Computed values

compound & symmetry & case & functional & remark & result & experiment \\
\hline
Pb2VO2(SeO3)2Cl & P2_1, monoclinic & - & r²SCAN & - & crystallographic density Dx 5.88 g/cc; ΔE vs. competing phases -3 meV/atom; cohesive energy of the solid 4.28 eV/atom & Pb2VO2(SeO3)2Cl (monoclinic): density 5.926 g/cm³ (calculated from X-ray cell) \\
Li2BaSnTe4 & I-42m, tetragonal & - & an optimally tuned hybrid (PBE-based) & - & tuned short-range exact-exchange mixing parameter 34.2 %; ⟨r²⟩ − ⟨r⟩² of the Wannier function used for tuning 3.46 Å² & - \\
Ca2ZrO4 & Pbam & (010) surface & the study of adsorption in HSE06 (starting from r2SCAN's structures) & - & Ead of F using HSE06 0.83 eV & - \\
PrTi6Sb7O24 & P1, triclinic & - & HSE06 & 4f levels left out & calculated bandgap energy 3.5 eV & - \\
CsSbSe2 & P2_1/c, monoclinic & - & an optimally tuned hybrid with spin-orbit coupling & - & calculated bandgap energy 2.3 eV & - \\
gamma-Ti3O5 & C2/c & (310) surface & r2SCAN+rVV10 & - & E_surf 1.4 J m⁻² & - \\
HoGa (0 1 0) & Cmcm, orthorhombic & - & r²SCAN & - & E_surf 0.9 J m⁻² & - \\
Li4Mn2Si3O10 & C2/c & - & r2SCAN+U & - & formation energy from the elements -2.7 eV/atom & - \\